Relaxed structures from a DFT study of GaAlAs2 (P-4m2) with C on 12.5% of the Al sites (1.4×10²¹ cm⁻³); ordered alloy, periodic array of neutral dopants, at the undoped r2SCAN lattice

They can include metastable forms, forms that only their symmetry keeps from distorting, and reference structures, such as a clean host or a free molecule. Many lattices were held, and may come from another functional.

A doped cell (Al7Ga8CAs16, net moment 0.1 μB), relaxed in r2SCAN on the undoped crystal's lattice:
{"group": "I-42m", "cell": {"a": 11.354, "c": 11.338}, "sites": [["Al", "2a", 0, 0, 0], ["Al", "4c", 0, 0.5, 0], ["Al", "8i", 0.2452, 0.2452, 0.4979], ["As", "8i", 0.1103, 0.1103, 0.6101], ["As", "8i", 0.1275, 0.1275, 0.1234], ["As", "16j", 0.1237, 0.3724, 0.8732], ["C", "2b", 0, 0, 0.5], ["Ga", "16j", 0.0022, 0.2451, 0.2552]]}
